## CdLiC$_{12}$ in #191, Pb$_\text{Cd}$, site fraction 1/4
GFN1-xTB (tight binding) results
average DOS within approximately ±0.4 eV of the Fermi level: 0.191 states/eV per atom